cubic Sr₃Tb₂Si₃O₁₂ (space group Ia3̄d) | r²SCAN | incompressibility: 124 GPa | rigidity modulus: 62 GPa | elastic modulus: 160 GPa
tetragonal CuZnAsSe₄ (space group I4̄) | r2SCAN+rVV10 | compression modulus: 48 GPa
double perovskite Ca₂TiSiO₆ | r2SCAN+U | formation energy: -3.3 eV/atom
orthorhombic NaMn₂F₅ (space group Cmcm) | r2SCAN+U | formation energy: -2.9 eV/atom
Li2CO3 (space group Cc) | r2SCAN0 | formation energy: -2.0 eV/atom [measured: Li2CO3 (monoclinic, C2/c): formation enthalpy -1213 kJ/mol]
cubic cadmium thioindate (space group Fd3̄m), start: r²SCAN | GW (G0W0 from r2SCAN) | calculated energy band gap: 2.5 eV [measured: band gap 2.28 eV (spinel, 300 K, indirect, allowed, optical)]
hexagonal Lu₂Co₁₂P₇ (space group P6̄) | r²SCAN (remark: the magnetic order is undecided) | site magnetic moment (max.): 1.23 Bohr magnetons | magnetization: 0.30 T | abs(P(EF)): 26 % [measured: saturation moment per atom 0.19 μB]
cubic LuCd₂Al (space group Fm3̄m) | r²SCAN | volumetric mass density: 8.45 g/cm³ | E_coh per atom: 2.63 eV/atom | density of states at the Fermi level: 0.19 per eV per atom